DFT results

| compound | case | theory | remark | core-level In 3d5/2 binding energy (from the vacuum level of the adsorbate-free surface, calibrated to one measured line) [eV] |
|---|---|---|---|---|
| uncovered (111) face of In2O3 in its bixbyite form | surface In atom (bonded to 5 O, and to Cl of the adsorbate; 0.8 Å below the adsorbate-free surface's top heavy atom; one of 2 alike) beside reacted SiH2Cl2 (split into ClH2Si (on O) and Cl (on In)), surface coverage 0.56 nm⁻² | HSE06 ΔSCF on r²SCAN+rVV10 geometries | its lab check passed, but had no case like this; its calibration, in a metal, may not carry over; other products may be lower | 449.33 |